DFT results

Formula  Space group  Case  experiment  Method  Remark  Surface energy [J/m²]
Al3PAsSb  Imm2, no. 44  (010) facet, thickness t = 6.2 Å  -  MACE-MPA-0 (machine-learned potential)  -  0.59
HfTiN2  P4/mmm  (110) surface, 4.4 Å film  -  DFT-PBE  -  1.43
NiAuSn8  C222  (010) surface, 17.5 Å film  -  SevenNet-0 (machine-learned potential)  -  0.15
alpha-quartz beryllium fluoride  -  (0001) facet, thickness t = 8.8 Å  -  SevenNet-l3i5+D3(BJ) (machine-learned potential)  -  0.95
zinc-blende InP  F-43m  (110) surface, 16.6 Å film  surface energy = 0.86 J/m² ((110) face, fracture surface energy)  DFT-PBEsol  -  0.69
HfSiC2  P3m1  (11-20) surface, 5.0 Å film  -  DFT-PBEsol  -  1.87
MoNb2N3  Cmcm, no. 63  (100) facet, thickness t = 8.8 Å  -  r2SCAN+D3(BJ)-ATM  doubtful: it includes the strain energy of another functional's geometry  2.92
WZrC2  P-6m2, no. 187  (11-20) facet, thickness t = 4.6 Å  -  DFT-PBEsol  -  2.79
ordered Cd0.2Hg0.2Zn0.6S  R3m, no. 160  (11-20) facet, thickness t = 3.9 Å  -  DFT-PBEsol  -  0.30
titania (TiO2)  Pnma, no. 62  (001) facet, thickness t = 4.5 Å  TiO2 (rutile, P42/mnm): mean surface energy = 2.2 J/m² (calorimetry)  DFT-PBE  doubtful: it includes the strain energy of another functional's geometry  0.65
Pt2Si  I4/mmm  (100) surface, 6.0 Å film  -  PET-OMAD-S (machine-learned potential)  doubtful  1.64
HfTi3  Pmmm  (110) surface, 7.3 Å film  -  DFT-PBE  -  1.78
ZrO2  P42/nmc  (100) surface, 9.0 Å film  ZrO2 (tetragonal, P42/nmc): mean surface energy = 0.9 J/m² (nanostructure, surface enthalpy, nanocrystalline samples, area from XRD crystallite size, oxide melt solution calorimetry)  DFT-r2SCAN  -  1.62
WTl2Cl6  Fm-3m, no. 225  (110) facet, thickness t = 10.7 Å  -  DFT-PBE  -  0.06
LaSO  Cmce, no. 64  (110) facet, thickness t = 5.4 Å  -  DFT-r2SCAN  -  0.96
VPtNi  Imm2  (100) surface, 4.0 Å film  -  DFT-PBEsol  -  2.74
AuCu  P-6m2  (11-20) surface, 4.3 Å film  -  EAM (force field)  -  1.74
cubic strontium disilicide  -  (001) facet, thickness t = 6.5 Å  -  DFT-PBEsol  -  0.95
ordered Mg0.5Zn0.5O  C2/m, no. 12  (010) facet, thickness t = 6.0 Å  -  r2SCAN+D3(BJ)  -  2.28
PtZrGe2  Pmn21, no. 31  (100) facet, thickness t = 6.1 Å  -  DFT-r2SCAN  -  1.32
ordered In0.25Ga0.5Al0.25Sb  P3m1, no. 156  (11-20) facet, thickness t = 4.4 Å  -  DFT (LDA)  doubtful: it includes the strain energy of another functional's geometry  0.48
Zn5S3Se2  C2  (100) surface, 8.6 Å film  -  DFT-PBEsol  -  0.89
Al3N2P  Imm2, no. 44  (100) facet, thickness t = 10.0 Å  -  MACE-MPA-0+D3(BJ) (machine-learned potential)  -  1.64
Ga2InN3  Cmc21, no. 36  (100) facet, thickness t = 10.0 Å  -  DFT-PBE  -  1.51
α-cobalt  P63/mmc, no. 194  (10-10) facet, thickness t = 12.8 Å  Co (β (HCP), P63/mmc): mean surface energy = 2.1 J/m²  DFT-r2SCAN  doubtful: it includes the strain energy of another functional's geometry  2.39
GeSiCSn  R3m, no. 160  (11-20) facet, thickness t = 5.6 Å  -  DFT-PBEsol  -  1.23
Hg5SSe4  R3m  (11-20) surface, 4.3 Å film  -  PET-MAD-S 1.6 (machine-learned potential)  -  0.18
W3MoSi8  Cmmm  (010) surface, 3.9 Å film  -  vdW-DF-cx  doubtful: it includes the strain energy of another functional's geometry  2.80
Ni3Sb  Pmmn, no. 59  (100) facet, thickness t = 4.2 Å  -  DFT-PBEsol  -  1.43
magnesium germanium nitride (MgGeN2)  P3m1, no. 156  (11-20) facet, thickness t = 16.0 Å  -  MACE-MPA-0 (machine-learned potential)  -  1.19
MnLiS2  R-3m, no. 166  (11-20) facet, thickness t = 7.0 Å  -  MACE-MPA-0 (machine-learned potential)  not the ground state  0.50
SnZnTi2  Pmmm, no. 47  (110) facet, thickness t = 4.7 Å  -  DFT-PBEsol  -  1.40